DFT results

Crystal & Symmetry & Theory & Average Bader charge of Mg [e] & Average Bader charge of Mn [e] & Average Bader charge of I [e] \\
\hline
I6MgMn2 & C2/m & r2SCAN+U+rVV10 & 1.68 & 1.22 & -0.68 \\